{"formula": "(2×2)-O_hcp/Ru(0001) at θ_O = 0.25", "case": "surface Ru atom (bonded to O and 9 Ru, and to Mo of the adsorbate; 1.3 Å below the adsorbate-free surface's top heavy atom) beside intact adsorbed Mo(NtBu)2(NMe2)2, coverage 0.57 per nm²", "xc": "RPBE ΔSCF on r²SCAN+rVV10 geometries", "remark": "its lab check passed, but had no case like this", "core-level Ru 3d5/2 binding energy (from the Fermi level, calibrated to one measured line) [eV]": 279.79, "core-level Ru 3d5/2 binding-energy shift (relative to the substrate's own line) [eV]": -0.21}